DFT results

Calculations on the reaction Ga(C2H5)3(g) → Ga(C2H5)2* + C2H5* (dissociative adsorption; the two halves go to facing atoms of two dimer rows) at whichever two nearby dimer atoms give the lowest path (bare Si and bare Si) on clean Si(001)-2×1 (2.36 nm² cell) with rev-vdW-DF2//r2SCAN+rVV10 (remark: not checked against measurements) yield an adsorption energy before reaction (negative if bound) of -1.14 eV and a reaction energy (from the separated reactants to the product, at the best site found) of -3.02 eV.
Calculations on the reaction GeH2(g) + H* → GeH3* (insertion in a surface bond) at a surface Ge atom next to Si on Si(001)-2x1:H (surface supercell of 2.36 nm²) with ωB97M-V//r2SCAN+rVV10 with a CCSD(T) cluster correction (remark: not checked against measurements) yield an adsorption energy before reaction (negative if bound) of -0.89 eV and a reaction energy (from the separated reactants to the product) of -2.23 eV.
With ωB97M-V//r2SCAN+rVV10, we obtain for the reaction AsH3(g) + CH3* → AsH2* + CH4(g) (exchange with a surface group; the molecule's H atom bonds to the surface group's C atom, and the rest of the molecule stays on the surface) at a surface Ga atom on otherwise adsorbate-free GaAs(110) surface (with an H-terminated As neighbour, 1.35 nm² supercell) (remark: not checked against measurements) an adsorption energy before reaction (negative if bound) of -0.75 eV, a reaction energy (from the separated reactants to the separated products) of -0.50 eV, a reaction energy (from the separated reactants to the adsorbed products, before desorption) of -0.75 eV and a desorption energy of the gaseous product of 0.25 eV.
With RPBE//r2SCAN+rVV10, we obtain for the reaction N-MoCl4* + N2H4 → N-MoCl3(NHNH2)* + HCl (co-reactant's ligand exchange; following N-H* + MoCl5 → N-MoCl4* + HCl; the grafted Mo is bonded to one N of the surface; one surface proton has also moved) on β-Si3N4(0001) surface with 6.0 NH2/nm² and 6.0 NH/nm² (surface supercell of 1.50 nm²) (remark: not checked against measurements) an adsorption energy before reaction (negative if bound) of -0.37 eV, a reaction energy (from the separated reactants to the separated products) of 0.68 eV, a reaction energy (from the separated reactants to the separated products, at the best site found) of 0.51 eV, a reaction energy (from the separated reactants to the adsorbed products, before desorption) of 0.62 eV and a desorption energy of the gaseous product of 0.06 eV.
Calculations on the reaction GeH4(g) → GeH3* + H* (dissociative adsorption) at the two atoms of one dimer (bare Si and bare Si) on clean Si(001)-(2×1) with one subsurface P atom just below the reaction site (surface supercell of 2.36 nm²) with HSE06-D3(BJ)//r2SCAN+rVV10 (remark: not checked against measurements; its electronic state is in doubt) yield an adsorption energy before reaction (negative if bound) of -0.54 eV and a reaction energy (from the separated reactants to the product) of -2.57 eV.
With RPBE//r2SCAN+rVV10, we obtain for the reaction SiMe3(NMe2) → SiMe3* + NMe2* (dissociative adsorption) on bare α-Al2O3(0001) (1.37 nm² cell) (remark: not checked against measurements) an adsorption energy before reaction (negative if bound) of -0.84 eV, a reaction energy (from the separated reactants to the product) of 0.31 eV and a reaction energy (from the separated reactants to the product, at the best site found) of 0.33 eV.
With ωB97M-V//r2SCAN+rVV10 with a CCSD(T) cluster correction, we obtain for the etch step (*NH)(*O)2SiF + HCl(g) → (*O)2SiClF···*NH2 (HCl adding across the Si-N back bond; NH in place of one of the site's O neighbours) on hydroxylated α-cristobalite SiO2(101) with 4.9 single silanols per nm² (cell area 1.63 nm²) (remark: not checked against measurements) an adsorption energy before reaction (negative if bound) of -0.31 eV and a reaction energy (from the separated reactants to the product) of 0.44 eV.
Calculations on the reaction In(CH3)3(g) → In(CH3)2* + CH3* (dissociative adsorption; In(CH3)2 goes to the N rest atom and CH3 to the Ga adatom) at an adatom and the nearest rest atom (bare Ga and bare N) on clean GaN(000-1)-(2×2) with Ga adatoms (surface supercell of 1.05 nm²) with ωB97M-V//r2SCAN+rVV10 (remark: not checked against measurements) yield an adsorption energy before reaction (negative if bound) of -2.75 eV and a reaction energy (from the separated reactants to the product) of -3.99 eV.
With rev-vdW-DF2//r2SCAN+rVV10, we obtain for the reaction SiH4(g) → SiH3* + H* (dissociative adsorption) at the two atoms of one dimer (bare Si and bare Si) on clean Si(001)-2x1, one As in the nearest non-bonded like site of the top layer (surface supercell of 2.36 nm²) (remark: not checked against measurements) an adsorption energy before reaction (negative if bound) of -0.39 eV and a reaction energy (from the separated reactants to the product) of -2.09 eV.
With rev-vdW-DF2//r2SCAN+rVV10, we obtain for the reaction H2O → OH* + H* (dissociative adsorption) on bare Rh(111) (0.99 nm² cell) (remark: not checked against measurements; its electronic state is in doubt; r2SCAN+rVV10's magnetism here may be an artefact) an adsorption energy before reaction (negative if bound) of -0.50 eV, a reaction energy (from the separated reactants to the product) of -0.47 eV and a reaction energy (from the separated reactants to the product, at the best site found) of -0.51 eV.
With HSE06-D3(BJ)//r2SCAN+rVV10, we obtain for the ligand transfer F* + SiHCl(CH3)2 → Cl* + SiHF(CH3)2, which hands Cl to a top Hf atom (originally bonded to 6 F) on HfF4 surface with (100) orientation (cell area 1.52 nm²) (remark: not checked against measurements) an adsorption energy before reaction (negative if bound) of -0.95 eV, a reaction energy (from the separated reactants to the separated products) of -0.15 eV, a reaction energy (from the separated reactants to the adsorbed products, before desorption) of -0.99 eV and a desorption energy of the gaseous product of 0.84 eV.
With r2SCAN+rVV10, we obtain for the reaction O-H* + AlMe2Cl → O-AlMeCl* + CH4 (first ligand exchange) on hydroxylated monoclinic HfO2(001), with 7.6 bridging OH per nm² (1.06 nm² cell) (remark: not checked against measurements) an adsorption energy before reaction (negative if bound) of -2.28 eV, a reaction energy (from the separated reactants to the separated products) of -3.90 eV, a reaction energy (from the separated reactants to the adsorbed products, before desorption) of -4.18 eV and a desorption energy of the gaseous product of 0.28 eV.